compound & space group & method & result & experimental value \\
\hline
Na2VCl4 & Cmmm & r2SCAN+U & m*_h,∥c 21 mₑ; m*_h,b 24 mₑ; m_h* along a 37 mₑ & - \\
NaY2BiO6 & R3 & r2SCAN meta-GGA & m* of holes parallel to the (001) plane 16 mₑ; m*_h,∥c 15 mₑ & - \\
CrTiV2O6 & R3 & r2SCAN+U & m* of holes parallel to the (001) plane 17 mₑ & - \\
wurtzite cadmium telluride & - & r2SCAN+rVV10 & m* of holes parallel to the (001) plane 0.76 mₑ; m*_h,∥c 1.1 mₑ & CdTe (F-43m): hole mass = 0.63 m_e; CdTe (zincblende, F-43m): hole mass = 0.66 m_e \\
C16H20N2O & C2 & r2SCAN+rVV10 & m*_h,b 16 mₑ & - \\
ZnVCl4 & P2/m & r2SCAN+U+rVV10 & hole band mass in a direction inclined at 3° to [100] 5.6 mₑ; m*_h,b 9.2 mₑ; hole effective mass m_h* at 3° from the (001) normal 40 mₑ & - \\
Ba2SmMoO6 & P-1 & r2SCAN+U & hole effective mass along a direction 6° from [1−10] 3.4 mₑ; hole effective mass m_h* at 8° from the (001) normal 3.7 mₑ; hole effective mass along a direction 6° from [110] 32 mₑ & - \\
trigonal magnesium bismuthide & - & r2SCAN+rVV10 & m* of holes parallel to the (001) plane 1.1 mₑ; m*_h,∥c 0.078 mₑ & - \\
Rb2KSbSe4 & I-42m & r2SCAN+rVV10 & m* of holes parallel to the (001) plane 2.0 mₑ; m*_h,∥c 1.5 mₑ & - \\
Ag6AtCl5 & C2/m & r2SCAN meta-GGA & hole effective mass along a direction 10° from [101] 0.65 mₑ; hole effective mass along a direction 10° from [10−1] 0.86 mₑ; m*_h,b 2.3 mₑ & - \\
Cs7Au5O2 & Immm & r2SCAN meta-GGA & m_h* along a 1.0 mₑ; m*_h,b 4.4 mₑ & - \\
rubidium ditungstate (Rb2W2O7) & P2_1/c & r2SCAN meta-GGA & m_h* along a 0.92 mₑ; m*_h,∥c 26 mₑ & - \\
h-thulium manganite & - & r2SCAN+U & m* of holes parallel to the (001) plane 4.4 mₑ; m*_h,∥c 20 mₑ & - \\
Mg2ZrTiN4 & P2/m & r2SCAN meta-GGA & valence-band hole effective mass at an angle of 3° to c 0.37 mₑ; m*_h,b 0.56 mₑ; hole effective mass at 3° from the normal to the bc plane 1.9 mₑ & - \\
C11H14ClNO3S & P-1 & r2SCAN+rVV10 & hole effective mass along a direction 13° from [01−1] 4.0 mₑ; hole band mass in a direction inclined at 11° to [100] 26 mₑ; hole effective mass along a direction 4° from [1−1−1] 40 mₑ & - \\
K2Tl2ZnF6 & C2/m & r2SCAN meta-GGA & hole effective mass at 7° from the normal to the bc plane 1.6 mₑ; m*_h,b 2.1 mₑ; valence-band hole effective mass at an angle of 7° to c 10 mₑ & - \\
CsP & P2_12_12_1 & r2SCAN+rVV10 & m_h* along a 0.42 mₑ; m*_h,b 2.0 mₑ; m*_h,∥c 2.0 mₑ & - \\
CH5SeSBr3 & P1 & r2SCAN+rVV10 & hole effective mass at 3° from the normal to the bc plane 0.13 mₑ; hole effective mass along a direction 2° from [01−1] 1.2 mₑ; hole effective mass along a direction 7° from [011] 8.0 mₑ & - \\
Ce3UN6 & R-3 & r2SCAN meta-GGA & m* of holes parallel to the (001) plane 5.9 mₑ; m*_h,∥c 6.6 mₑ & - \\
Zn2CoCl6 & C2/c & r2SCAN+U+rVV10 & hole effective mass at 7° from the normal to the bc plane 7.0 mₑ; m*_h,b 11 mₑ; valence-band hole effective mass at an angle of 7° to c 37 mₑ & - \\
Sr2CaPbS4 & P2/m & r2SCAN+rVV10 & hole effective mass along a direction 15° from [101] 0.50 mₑ; m*_h,b 0.69 mₑ; hole effective mass along a direction 15° from [10−1] 2.1 mₑ & - \\
Cs4U2V2O13 & Pmmn & r2SCAN meta-GGA & m*_h,b 3.3 mₑ; m*_h,∥c 4.8 mₑ; m_h* along a 5.8 mₑ & - \\
CsKSnSeS2 & C2/m & r2SCAN+rVV10 & m*_h,b 1.2 mₑ; hole effective mass m_h* at 5° from the (001) normal 2.7 mₑ; hole band mass in a direction inclined at 5° to [100] 43 mₑ & - \\
KTl2Np3O12 & R-3m & r2SCAN meta-GGA & m* of holes parallel to the (001) plane 1.9 mₑ; m*_h,∥c 2.0 mₑ & - \\
BaHfGe2O7 & C2 & r2SCAN meta-GGA & hole effective mass along a direction 12° from [101] 1.4 mₑ; m*_h,b 2.4 mₑ; hole effective mass along a direction 12° from [10−1] 11 mₑ & - \\
K2BiHgO4 & C2 & r2SCAN meta-GGA & hole effective mass m_h* at 8° from the (001) normal 1.7 mₑ; hole band mass in a direction inclined at 8° to [100] 10 mₑ; m*_h,b 11 mₑ & - \\
KNaThCl6 & P-31c & r2SCAN+rVV10 & m* of holes parallel to the (001) plane 30 mₑ; m*_h,∥c 8.1 mₑ & - \\
Tl2SnIBrCl2 & I4mm & r2SCAN+rVV10 & m* of holes parallel to the (001) plane 0.14 mₑ; m*_h,∥c 4.9 mₑ & - \\
zinc telluride (ZnTe) & P6_422 & r2SCAN+rVV10 & m* of holes parallel to the (001) plane 2.1 mₑ; m*_h,∥c 0.12 mₑ & ZnTe (zinc blende, F-43m): hole mass = 0.6 m_e (single value) \\
KNaPdTe2 & Cmc21 & r2SCAN+rVV10 & m*_h,∥c 0.81 mₑ; m*_h,b 1.2 mₑ; m_h* along a 1.7 mₑ & - \\
LiThNS & P4/nmm & r2SCAN meta-GGA & m* of holes parallel to the (001) plane 0.77 mₑ & - \\
SrV3O7 & Pmmn & r2SCAN+U & m_h* along a 3.6 mₑ; m*_h,b 34 mₑ & - \\